DFT results

* *CH2C(CH2)OH → *CH2C(CH)OH + *H over Ir(111): RPBE//rev-vdW-DF2 activation barrier from the adsorbed reactant 0.63 eV
* reaction Mo(CH2CHCH2)Cp(CO)* → Mo(CH2CHCH2)(CO)* + (Cp)* on Mo(111): rev-vdW-DF2 (remark: this method missed its lab check; DFT didn't follow the whole path) activation barrier from the adsorbed reactant 0.48 eV
* the reaction Ta(NH3)I5* → Ta(NH2)I5* + H* on N-terminated ε-TaN(10-11): rev-vdW-DF2 (remark: this method missed its lab check; further bonds break past the saddle) activation barrier from the adsorbed reactant 0.25 eV
* *SiHF2 → *SiF2 + *H over Rh(211): r²SCAN+rVV10//rev-vdW-DF2 (remark: the same calculation in rev-vdW-DF2 missed its lab check; the saddle is mainly another motion than the bond's breaking; the slab's lower magnetic state isn't used) activation barrier from the adsorbed reactant 0.03 eV
* the reaction CHC* → CH* + C* on Ru(0001) precovered with 5.9 I per nm², 1.02 nm² cell: optB88-vdW//rev-vdW-DF2 (remark: the same calculation in rev-vdW-DF2 missed its lab check on clean surfaces' barriers) activation barrier from the adsorbed reactant 1.15 eV, reverse activation barrier from the separately adsorbed products 1.45 eV, energy of the transition state less that on the clean surface, both relative to the gas 1.23 eV
* NH2(a) → NH(a) + H(a) on CoSi2(110)-Co/Si: rev-vdW-DF2 (remark: this method missed its lab check) activation barrier from the adsorbed reactant 1.17 eV
* CHNH2(ads) → NH2(ads) + CH(ads) on mixed-terminated (Al/Co) CoAl(110): optB88-vdW//rev-vdW-DF2 (remark: the same calculation in rev-vdW-DF2 missed its lab check) activation barrier from the adsorbed reactant 0.46 eV
* the reaction Mo(N(CH3)2)* → Mo(CH3NCH2)* + H* on Si-terminated hexagonal MoSi2(10-11): rev-vdW-DF2 (remark: this method missed its lab check; the surface itself rearranges; the barrier may be too low, as DFT didn't follow the whole path) activation barrier from the adsorbed reactant 0.72 eV
* the reaction Al(N(CH3)2)(Cp)* → Al(N(CH3)2)* + (Cp)* on Al-terminated Al3Ta(110): RPBE//rev-vdW-DF2 activation barrier from the adsorbed reactant 1.31 eV
* formation of Mo(NH2)(PF3)* and H* from Mo(NH3)(PF3)* on the Mo/N-terminated β-Mo2N(001) slab: RPBE//rev-vdW-DF2 activation barrier from the adsorbed reactant 0.82 eV
* Al(CH3)2BrCl(ads) → Al(CH3)BrCl(ads) + CH3(ads) on mixed-terminated (Al/Sc) Al3Sc(111): optB88-vdW//rev-vdW-DF2 (remark: the same calculation in rev-vdW-DF2 missed its lab check; only an estimate, as no saddle converged) activation barrier from the adsorbed reactant 0.61 eV
* transfer of a single chlorine atom from adsorbed Al(CH3CH(CH3)O)Cl2 to the aluminum-terminated Al3Ti(110) surface leaving adsorbed Al(CH3CH(CH3)O)Cl: RPBE//rev-vdW-DF2 activation barrier from the adsorbed reactant 0.24 eV, energy of the transition state relative to the gas-phase reactant -1.23 eV
* reaction Zr(CH3NCH2)(N(CH3)2)* → Zr(N(CH3)2)* + CH3NCH2* on Si-terminated ZrSi2(021) (axes c < a < b): RPBE//rev-vdW-DF2 (remark: the saddle has no imaginary mode on a rigid slab) activation barrier from the adsorbed reactant 1.01 eV
* decomposition of SiH2I2* into SiHI2* and H* over Ni/Si-terminated NiSi(010) (lattice constants ordered b < a < c): rev-vdW-DF2 (remark: this method missed its lab check) activation barrier from the adsorbed reactant 0.06 eV, energy of the transition state relative to the gas-phase reactant -1.24 eV
* dissociation of adsorbed TiNF3 into adsorbed TiF3 and adsorbed N on the N/Ti-terminated (100) surface of TiN: rev-vdW-DF2 (remark: this method missed its lab check; the saddle has no imaginary mode on a rigid slab; the top lies below the separated reactants or products) activation barrier from the adsorbed reactant 2.53 eV
* dissociation step c-CH(SiCl3)CHCHCHCH(ad) → c-C5H5(ad) + SiCl3(ad) on the Si-terminated (011) facet of IrSi (axis convention b < a < c): RPBE//rev-vdW-DF2 activation barrier from the adsorbed reactant 1.72 eV, energy of the transition state relative to the gas-phase reactant 1.21 eV
* reaction Al(iPr-amd)Cl2* → Al(iPr-amd)Cl* + Cl* on Al-terminated θ-CuAl2(001), iPr-amd: N,N'-diisopropylacetamidinate: optB88-vdW//rev-vdW-DF2 (remark: the same calculation in rev-vdW-DF2 missed its lab check) activation barrier from the adsorbed reactant 0.27 eV, energy of the transition state relative to the gas-phase reactant -1.11 eV
* the reaction CH3NHCH2C* → CH3NHCHC* + H* on Ni(111): rev-vdW-DF2 (remark: this method missed its lab check) activation barrier from the adsorbed reactant 0.64 eV
* dissociation of adsorbed CCCC to adsorbed CCC and C on the Al termination of γ-TiAl(110): RPBE//rev-vdW-DF2 (remark: the surface itself rearranges) activation barrier from the adsorbed reactant 1.01 eV